DFT results

At the r²SCAN+rVV10 level, Hf2ZrSnSe7S (space group Cm) shows a density of states within about 0.4 eV of the Fermi level of 0.173 states/eV per atom and an energy of mixing from Hf2ZrSnSe8 and Hf2ZrSnS8 in the C2/m structure of -2.950 meV/atom.
According to optB88-vdW, a neutral Si-site vacancy (v_{Si}) in tetragonal Nb2VSi2 (space group No. 127) (supercell of 30 atoms) has a density of states within about 0.4 eV of the Fermi level of 0.658 states/eV per atom.
At the N12 level, Ta at the Sc position (TaSc) in orthorhombic ScZrGa4 (space group No. 44) (with 12.5% tantalum) shows a density of states within about 0.4 eV of the Fermi level of 0.387 states/eV per atom.
According to r2SCAN, the neutral Al self-interstitial (Al_{i}) in hexagonal Sr2Ga3Al (space group No. 187) (supercell of 24 atoms) has a density of states within about 0.4 eV of the Fermi level of 0.409 states/eV per atom.